DFT results

1. Mn2Fe5Al (I4/mmm), (100) surface, 5.8 Å film: DFT-r2SCAN (remark: doubtful) vacuum work function 4.62 eV
2. Ti2Pt3Zn2 (0001) (R-3m), 13.2 Å thin film: DFT-PBEsol vacuum work function 4.51 eV
3. Ti3VC2N2 (Cm), (010) surface, 4.5 Å film: r2SCAN+D3(BJ)-ATM vacuum work function 3.75 eV
4. Ba6NO3F2 (010) (C2/m), 5.9 Å thin film: vdW-DF-C09 (remark: doubtful) vacuum work function 0.04 eV